Q: What does GGA-PBE give for AuHgSn8 (space group No. 21) (+0.8% strain applied along the [100] axis)?
A: The length of lattice vector a is 6.809 Å, the cell parameter along the b axis is 12.00 Å, the c lattice constant is 6.704 Å, the density ρ is 8.171 g/cm3, the average nearest-neighbor distance is 2.933 Å and the minimum distance from Hg to its nearest neighbors is 3.013 Å.

Q: What does GGA-PBE give for Zn3SeTe2 (space group No. 36)?
A: The length of lattice vector a is 4.255 Å, the cell parameter along the b axis is 22.05 Å, the c lattice constant is 6.980 Å, the density ρ is 5.380 g/cm3, the average nearest-neighbor distance is 2.576 Å and the minimum distance from Te to its nearest neighbors is 2.640 Å.